Simulation summary

- rhombohedral Cs3RhF6 (R-3, no. 148), K_Cs defect (site 1 of 2), 1/9 substitution: WC (remark: doubtful: it includes the strain energy of another functional's geometry) substitution energy -0.21 eV